[DFT (PBE)] Pb4Se3S (Pm-3m): density = 7.751 g/cm³, mean distance to the nearest neighbour = 3.086 Å, lattice constant a = 6.173 Å, mean distance from S to its 6 nearest neighbours = 3.086 Å, mean distance from Se to its 6 nearest neighbours = 3.086 Å
[r2SCAN meta-GGA] YNbV₅Sn₆ (Cmm2): density = 7.735 g/cm³, mean distance to the nearest neighbour = 2.809 Å, lattice constant a = 5.527 Å, lattice constant b = 9.611 Å, lattice constant c = 9.286 Å, mean distance from Nb to its 10 nearest neighbours = 2.831 Å
[r²SCAN+D3(BJ)] Pb3Sn2GeP6 (P31m): density = 5.273 g/cm³, mean distance to the nearest neighbour = 2.470 Å, lattice constant a = 6.799 Å, lattice constant c = 8.791 Å, mean distance from Sn to its 4 nearest neighbours = 2.547 Å, mean distance from Ge to its 4 nearest neighbours = 2.356 Å
[DFT (PBE)] Na₄Cl₃F (Pm-3m): density = 2.148 g/cm³, mean distance to the nearest neighbour = 2.759 Å, lattice constant a = 5.518 Å, mean distance from F to its 6 nearest neighbours = 2.759 Å, mean distance from Cl to its 6 nearest neighbours = 2.759 Å
[DFT (PBEsol)] Au2Cu2In3Sn (P3m1): density = 10.21 g/cm³, mean distance to the nearest neighbour = 2.655 Å, lattice constant a = 4.209 Å, lattice constant c = 10.44 Å, mean distance from Sn to its 6 nearest neighbours = 2.762 Å, mean distance from In to its 6 nearest neighbours = 2.760 Å
[DFT (PBEsol)] NbW₃C₄ (Pm-3m): density = 13.79 g/cm³, mean distance to the nearest neighbour = 2.185 Å, lattice constant a = 4.369 Å, mean distance from Nb to its 6 nearest neighbours = 2.185 Å, mean distance from W to its 6 nearest neighbours = 2.185 Å
[DFT (PBE)] ordered Sc₀.₆Al₀.₂Ga₀.₂N (Imm2): density = 4.737 g/cm³, mean distance to the nearest neighbour = 2.146 Å, lattice constant a = 3.091 Å, lattice constant b = 4.459 Å, lattice constant c = 15.34 Å, mean distance from Al to its 6 nearest neighbours = 2.136 Å
[DFT (PBEsol)] InGa₂AlP₃N (Pm): density = 4.298 g/cm³, mean distance to the nearest neighbour = 2.164 Å, lattice constant a = 6.131 Å, lattice constant b = 3.770 Å, lattice constant c = 6.489 Å, β of the conventional cell = 90.26 °
[DFT (PBE)] InAl2GaP4 (Cm): density = 3.397 g/cm³, mean distance to the nearest neighbour = 2.403 Å, lattice constant a = 14.71 Å, lattice constant b = 3.962 Å, lattice constant c = 6.858 Å, β of the conventional cell = 117.5 °
[DFT (PBE)] Si₂GeC (P-4m2): density = 3.821 g/cm³, mean distance to the nearest neighbour = 2.080 Å, mean distance from C to its 4 nearest neighbours = 1.998 Å, mean distance from Ge to its 4 nearest neighbours = 2.327 Å
[PBE+D3(BJ)] ordered GaTe₀.₂₅S₀.₂₅Se₀.₅ (P3m1): density = 4.957 g/cm³, mean distance to the nearest neighbour = 2.467 Å, lattice constant a = 3.815 Å, lattice constant c = 15.86 Å, mean distance from Te to its 3 nearest neighbours = 2.608 Å, mean distance from S to its 3 nearest neighbours = 2.412 Å
[DFT-LDA] B₆N₃AsP₂ (P31m): density = 3.818 g/cm³, mean distance to the nearest neighbour = 1.689 Å, lattice constant a = 5.009 Å, lattice constant c = 4.879 Å, mean distance from P to its 4 nearest neighbours = 1.870 Å, mean distance from As to its 4 nearest neighbours = 1.951 Å
[DFT (PBEsol)] ordered In₀.₅Al₀.₂₅Ga₀.₂₅Sn₂P (P-6m2): density = 6.211 g/cm³, mean distance to the nearest neighbour = 2.803 Å, lattice constant a = 3.810 Å, lattice constant c = 29.78 Å, mean distance from Al to its 6 nearest neighbours = 2.901 Å, mean distance from Ga to its 6 nearest neighbours = 2.883 Å
[DFT-LDA] MoW₂Sn₆ (C222): density = 11.58 g/cm³, mean distance to the nearest neighbour = 2.861 Å, lattice constant a = 5.139 Å, lattice constant b = 8.904 Å, lattice constant c = 7.369 Å, mean distance from Mo to its 10 nearest neighbours = 2.925 Å
[DFT (PBEsol)] Ca₃GeS (Imma): density = 2.712 g/cm³, mean distance to the nearest neighbour = 2.743 Å, lattice constant a = 7.226 Å, lattice constant b = 10.56 Å, lattice constant c = 7.221 Å, mean distance from S to its 6 nearest neighbours = 2.711 Å
[DFT-LDA] Ba₃Sr₃PbSnO₂ (P-4m2): density = 6.047 g/cm³, mean distance to the nearest neighbour = 2.790 Å, lattice constant a = 5.225 Å, lattice constant c = 10.39 Å, mean distance from Sr to its 2 nearest neighbours = 2.566 Å, mean distance from Ba to its 2 nearest neighbours = 2.651 Å